DFT results

Q: What does DFT (PBEsol) give for cubic Ir1 Mn1 Nb1 Ru1 (space group F-43m) (+1% biaxial strain in (111), no Poisson relaxation) (remark: without LO-TO splitting)?
A: The highest optical phonon frequency at Γ is 225 cm^-1.